formula & space group & case & theory & remark & result \\
\hline
bare θ-TaN(0001), ending in Ta & - & O atom (in C2H5O; bonded to C, and to 3 Ta of the surface) of reacted EtOH (split into C2H5O (on Ta) and H (on Ta)), adsorbate coverage of 1.12 per nm² & r2SCAN+rVV10 & the surface is metastable, as it has a lower form; other products may be lower & bond distance R(O–C) 1.47 Å; distance from O to the nearest surface Ta atom 2.07 Å; longest adsorbate–surface O–Ta bond 2.26 Å; height above the topmost non-hydrogen atom of the adsorbate-free surface 1.4 Å \\
H/Si(110) (H-capped everywhere but the reacting site) & - & band of the Si-Cl stretch of Cl bonded to Si (mixed with the motion of the slab's own bonds; one mode per cell) at the reacting site after the step BCl3(g) → BCl2* + Cl* (at two bonded surface atoms (bare Si and bare Si)), in-plane cell area of 1.3 nm² & PBEsol & not checked against measurements; the product may have lower forms & infrared band strength per cell for out-of-plane polarisation 6.9 km/mol \\
alpha-Al2O3 & R-3c & Ga on Al's site next to N on O's site, charge 0, spin 1/2, about C1 symmetry, nucleus: Al with 5 O at 1.84 to 2.02 Å and 1 N at 2.01 Å, 2.01 Å from the atom with the most spin & DD-PBE0 on HSE06 geometries & the isotropic part lacks core polarization & a$_{iso}$(²⁷Al) 5.50 MHz; ²⁷Al anisotropic hyperfine constant b (A∥ = a + 2b) 4.05 MHz \\
Ni grain-boundary diffusion in the (11$\bar{2}$4)[1$\bar{1}$00] symmetric tilt GB of HCP Ru & - & - & PBEsol & the same calculation in r2SCAN missed its lab check & migration energy of the substitutional nickel–ruthenium vacancy complex along [1$\bar{1}$00] 2.03 eV; migration energy of the substitutional nickel–ruthenium vacancy complex along [22$\bar{4}$$\bar{3}$] 1.75 eV; activation energy for migration of the Ni interstitial or interstitialcy along [1$\bar{1}$00] 2.32 eV; activation energy for migration of the Ni interstitial or interstitialcy along [22$\bar{4}$$\bar{3}$] 1.98 eV \\